{"formula": "FeSi-type ruthenium monosilicide", "case": "silicon-site arsenic", "xc": "DD-RSH-CAM", "d_min(As–Ru), q = 0 [Å]": 2.39, "off-center displacement of As (charge state 0) [Å]": 0.01}